Computed values

crystal; theory; largest local d moment surviving at long times in the paramagnet [μB]; max. instantaneous d moment [μB]
hexagonal TiB2; PBEsol+DMFT; 0.039; 1.552